Simulation summary

CsHgPuS3 in Cmcm | r2SCAN+rVV10 | abs(C$_{Q}$) for Hg 244 MHz | highest Hg NQR frequency 122 MHz
CaIrP in P2$_{1}$3, cubic | r2SCAN | abs(C$_{Q}$) for Ir 582 MHz | highest Ir NQR frequency 291 MHz
La2Ni3IrSb4 in P-4m2 | r2SCAN | abs(C$_{Q}$) for Ir 241 MHz | highest Ir NQR frequency 121 MHz
La2IrGa12 in P4/nbm | r2SCAN | abs(C$_{Q}$) for Ir 42.2 MHz | highest Ir NQR frequency 21.1 MHz